DFT results

Calculations on fluorite-type strontium difluoride with DFT (r2SCAN) yield an energy above the convex hull of 0.0 meV atom⁻¹, a cohesive energy per atom of 5.42 eV per atom and a mass density of 4.30 g cm⁻³. In the lab, it shows a cohesive energy of 5.28 eV per atom (heats of formation) and a density of 4.21 g/cm³.